N diffusion along the Σ3 (112)[1-10] symmetric tilt grain boundary in bcc Ta
functional: DFT-r2SCAN
remark: this method missed its lab check
segregation energy, E$_{seg}$, with respect to the most stable bulk site in Ta (negative for attraction): -0.39 eV